Simulation summary

[r²SCAN+U] Ba2MnO6U (Fm-3m), (210) face, terminated by O (out of Ba2O2), with MnUO3 (out of MnUO4) and Ba2O2 beneath, from the bulk band edges: electron affinity = 2.85 eV
[HSE] P3ScSr3 (P21/c), antisite scandium on the strontium sublattice (ScSr), 4e site (0.31, 0.74, 0.79) (remark: further charges may be stable): transition level above valence band (+1/0) = 1.93 eV, transition level below conduction band (+1/0) = 0.42 eV
[r²SCAN+rVV10 with HSE06 band edges] molybdenum disulfide (P63/mmc), sulfur vacancy (VS), Δμ at the growth limit of lowest defect ΔH_f (remark: The perfect crystal gains by a distortion that a defect or a carrier set off in another calculation, so it is probably unstable at 0 K, and these numbers are for the undistorted form): formation energy with Fermi level at valence band top (charge 0) = 1.64 eV, formation energy with Fermi level at valence band top (charge -1) = 3.00 eV, formation energy with Fermi level at valence band top (charge -2) = 4.71 eV
[HSE] BNO10Pb6 (Pmmn), (011) face, O-terminated, with O beneath, from the bulk band edges: electron affinity = 3.06 eV